ωB97M-V//ωB97X-D3(BJ) run on gas-phase dissociation HfF4(PMe3)⁻ → HfF3(PMe3)⁻ + F (remark: not checked against measurements; the ion is at best metastable; a dipole-bound anion wouldn't show in this basis) finished: D(0 K) = 6.38 eV
ωB97M-V//ωB97X-D3(BJ) run on the gas-phase dissociation AsMe2(NCO)⁻ (in loosely held pieces) → AsMe(NCO)⁻ + CH3 (remark: not checked against measurements) finished: D(0 K) = 1.76 eV